Computed values

Calculations on the (110) face of tetragonal MnAgAl₂ in P4/mmm, No. 123 (5.9 Å thick film) with GGA-PBEsol yield a WF of 4.67 eV.
Calculations on Sb_Ge in trigonal Mg₃Sc₃CuGe₂ in P31m, No. 157 (substitution level 1/6) with MACE-MPA-0 (machine-learned potential) yield a substitutional energy of 0.05 eV.
Calculations on Mn3Co4Si in I4/mmm with GGA-PBEsol yield a mean density of states in a window of roughly ±0.4 eV centred on EF of 0.588 states/eV per atom, a spin polarisation near the Fermi level of 79.08 % and a largest local spin magnetic moment μ_spin of 2.821 μ_B.
Calculations on Rb4Mg4Bi3As in I4mm with r²SCAN+D4 yield a theoretical band-gap energy of 0.92 eV.
Calculations on tetragonal SrRh₂As₂ in I4/mmm, No. 139 with r2SCAN meta-GGA yield a mean density of states in a window of roughly ±0.2 eV centred on EF of 0.654 states/eV per atom.
Calculations on the (110) face of orthorhombic SrCaAuAl in Amm2, No. 38 (10.9 Å thick film) with GGA-PBEsol yield a WF of 3.17 eV.
Calculations on the (110) face of monoclinic Co₃PtNi₂ in C2/m, No. 12 (9.7 Å thick film) with HSE12s (remark: doubtful: the run may have ended in a false, metastable or unconverged electronic or spin state) yield a largest local spin magnetic moment μ_spin of 2.557 μ_B.
With r2SCAN meta-GGA, we obtain for rhombohedral Hf₂InN in R3̄m, No. 166 a unit-cell edge length a of 3.223 angstrom and a c-axis lattice parameter of 22.36 angstrom.
Calculations on the (110) surface of Co2Hf3Si4 in C2/m (7.1 Å film) with r2SCAN meta-GGA yield a WF of 3.78 eV.
With AM05, we obtain for neutral Znᵢ in tetragonal Ca₂Pt₄ZnSn₃ in P4̄m2, No. 115 (30-atom simulation cell) a mean density of states in a window of roughly ±0.4 eV centred on EF of 0.455 states/eV per atom.
With HSE06 hybrid DFT, we obtain for Ge_Mn (4-fold site) in cubic LaMn₇O₁₂ (substitution level 1/14) a mean density of states in a window of roughly ±0.4 eV centred on EF of 0.095 states/eV per atom, a spin polarisation near the Fermi level of 100 %, a net spin magnetization integrated over the cell of 53 μ_B and a largest local spin magnetic moment μ_spin of 3.747 μ_B.
Calculations on ZnTe in F-43m with r2SCAN meta-GGA yield a unit-cell edge length a of 6.113 angstrom. Measurements on ZnTe (F-43m) find a = 6.1 Å (300 K).
With MACE-MPA-0 (machine-learned potential), we obtain for monoclinic Nb₃CN₂ in P2₁, No. 4 a Hill shear modulus of 152.4 GPa, a Hill Young's modulus EH of 396.6 GPa, a Poisson's ratio (Hill) of 0.301, a polycrystalline longitudinal sound velocity of 8.170 km s⁻¹, a polycrystalline shear wave velocity of 4.355 km s⁻¹ and a Debye temperature from elastic constants of 651.7 K.
Calculations on a (001)-oriented slab of LaSn (thickness ≈ 13 Å, Sr substituted for the outermost La) with HSEsol yield a mean density of states in a window of roughly ±0.2 eV centred on EF of 0.680 states/eV per atom.
Calculations on the (110) face of monoclinic Ir₃Zn₇ in C2/m, No. 12 (14.7 Å thick film) with optB88-vdW yield a theoretical band-gap energy of 0.00 eV.
With HSE06 hybrid DFT, we obtain for neutral Vac_Si in monoclinic Sr₃Pd₇Si₂ in C2/m, No. 12 (36-atom simulation cell) a mean density of states in a window of roughly ±0.4 eV centred on EF of 0.294 states/eV per atom.
With HSE06 hybrid DFT, we obtain for the (101) surface of TaNb4Mn5 in P4/mmm (5.9 Å film) a theoretical band-gap energy of 0.00 eV.
Calculations on SnNi2Se3 in P-3m1 with r2SCAN meta-GGA yield a mean atomic volume of 19.1 Å^3/atom.
With r2SCAN meta-GGA, we obtain for P_O in cubic SrLa₂O₄ in Fd3̄m, No. 227 (substitution level 1/16) a net spin magnetization integrated over the cell of 1 μ_B.
Calculations on Hf_Sr (next to 2 Mg and 5 Zn) in orthorhombic Sr₄MgZn₃ in Pmm2, No. 25 (substitution level 1/16) with r2SCAN meta-GGA yield an average distance from the dopant site to its 7 nearest neighbors of 2.973 angstrom and a relative change in mean atomic volume of -4.444 %.
Calculations on neutral Fᵢ in rhombohedral FrRuF₆ in R3̄m, No. 166 (24-atom simulation cell) with HSE06 hybrid DFT yield a largest atomic shift in the host crystal of 0.567 angstrom.
With HSE06 hybrid DFT, we obtain for C substituting for N (site 1 of 6) in Sn2GeSi3N8 in Cm (1 in 16) (remark: doubtful: it includes the strain energy of another functional's geometry) a substitutional energy of 3.44 eV.
Calculations on tetragonal Ti₅Se₄ in I4/m, No. 87 with r2SCAN meta-GGA yield a unit-cell edge length a of 9.682 angstrom and a c-axis lattice parameter of 3.495 angstrom.
Calculations on a 2D sheet of rhombohedral Hf₃VTe₈ in R3̄m, No. 166 (1-layer slab) with GAM (remark: doubtful) yield a WF of 4.76 eV.
Calculations on SrTiF6 in Fm-3m with PET-MAD-S 1.6 (machine-learned potential) yield a mean atomic volume of 19.7 Å^3/atom.
Calculations on Pd_Co in tetragonal MgY₂CoC in P4/mmm, No. 123 (25% Pd doping) with HISS yield a mean density of states in a window of roughly ±0.4 eV centred on EF of 0.421 states/eV per atom.
With DFT-LDA, we obtain for the (101) surface of CuAl5 in P4/mmm (10.9 Å film) a WF of 4.23 eV.
With HSE06 hybrid DFT, we obtain for RbTlAu2I4 in I222 a theoretical minimum vertical band gap of 3.549 eV.
With GGA-PBEsol, we obtain for BaSrBiAt in R3m a C13 of 15.54 GPa, a C33 of 27.65 GPa, a C44 of 14.50 GPa, a Poisson's ratio (Hill) of 0.268, a polycrystalline longitudinal sound velocity of 2.482 km s⁻¹ and a polycrystalline shear wave velocity of 1.398 km s⁻¹.
Calculations on the (010) face of orthorhombic Ag₂ClBr in Fmm2, No. 42 (5.9 Å thick film) with LAK yield an E_vac − E_CBM of 3.84 eV.
With PBEsol+D3(BJ), we obtain for the (11-20) surface of Hg2ZnSe3 in P3m1 (4.2 Å film) a theoretical band-gap energy of 1.62 eV.
Calculations on the (110) face of tetragonal Nb₅Ru in P4/mmm, No. 123 (9.1 Å thick film) with GGA-PBEsol yield a theoretical band-gap energy of 0.00 eV.